Simulation summary

IrBiSb (space group P-1), neutral Sb-on-Bi antisite, 36-atom cell, from the pure elements; MACE-MPA-0 (machine-learned potential); defect formation energy -0.4 eV
Cu$_2$ZrS$_3$ (space group C2/m, No. 12); HSE06 hybrid DFT; shortest distance between two atoms 2.235 Å
NiBiF$_5$ (space group C2/c, No. 15), tin on the bismuth site, 1 in 4; DFT (PBEsol) (remark: not the ground state); net spin moment of the cell 7 μB; largest spin moment on one atom 1.615 μB
La3FeC3 (space group Cmcm); PET-OMat-S (machine-learned potential); bulk modulus 81 GPa
Sc$_3$Au$_2$Cu (space group P$\bar{3}$m1, No. 164), hafnium on the scandium site (next to 4 Au and 4 Cu), 5.56% Hf; DFT (PBEsol); density of states within about 0.4 eV of the Fermi level 0.845 states/eV per atom
Ir$_3$In$_7$ (space group Im$\bar{3}$m, No. 229), neutral indium self-interstitial, 40-atom cell, Ir-rich; OFR2 (remark: doubtful: it includes the strain energy of another functional's geometry); defect formation energy 1.9 eV
Cd$_3$S$_2$Te (10$\bar{1}$0) surface (space group P6$_3$mc, No. 186), 3.7 Å film; r2SCAN meta-GGA; ionization potential 5.3 eV
BaAs$_3$ (0 1 0) surface (space group P2$_1$/c, No. 14), 15.7 Å film; MACE-MPA-0 (machine-learned potential); surface energy 0.4 J/m²